Simulation summary

| formula | symmetry | functional | shear modulus [GPa] | Young modulus [GPa] |
|---|---|---|---|---|
| CsTa2WTeSe3S2 | P1 | DFT-r2SCAN | 19 | 47 |
| Cu$_{3}$Ta$_{4}$O$_{12}$ | No. 12 | DFT-r2SCAN | 32 | 85 |
| Ge5Se4S | C2/m | DFT-r2SCAN | 49 | 117 |
| Zn2PtO4 | Cm | DFT-r2SCAN | 58 | 157 |
| Mn3Sc4Cr2O12 | I41/amd | DFT-r2SCAN | 68 | 178 |
| ScZr$_{5}$ZnSb | No. 71 | DFT-r2SCAN | 48 | 125 |
| LiBeAl$_{3}$Si$_{33}$C$_{36}$ | No. 8 | DFT-r2SCAN | 194 | 449 |
| Cr$_{2}$Hf$_{2}$VReO$_{16}$ | No. 2 | r²SCAN+rVV10 | 20 | 50 |
| ScGeSe | No. 129 | DFT-r2SCAN | 49 | 124 |
| RbKHf$_{6}$Ti$_{9}$C$_{12}$O$_{6}$ | No. 188 | DFT-r2SCAN | 96 | 240 |
| Li$_{4}$Ru$_{6}$Ga$_{2}$Al$_{5}$ | No. 139 | DFT-r2SCAN | 46 | 111 |
| Ag$_{3}$Ga$_{4}$Se$_{8}$ | No. 81 | r²SCAN+rVV10 | 14 | 39 |
| Cs$_{5}$As$_{3}$O$_{10}$ | No. 92 | r²SCAN+rVV10 | 16 | 41 |
| GdRh$_{3}$ | No. 166 | DFT-r2SCAN | 55 | 149 |
| BaSrAlSbO6 | F-43m | DFT-r2SCAN | 111 | 274 |
| orthorhombic platinum monogermanide | - | DFT-r2SCAN | 63 | 167 |